Hf2NbVO8F2 (Cm), 4 GPa
functional: r2SCAN meta-GGA
remark: doubtful
electron effective mass m*: 2.12 m0

SiC (P-4m2), ε_biax = -1% in the (001) plane
functional: DFT-LDA
N(E) within ~0.2 eV of E_F: 0.242 states/eV per atom
elastic strain energy: 1.696 meV atom⁻¹
average in-plane stress (tensile positive): -2.280 GPa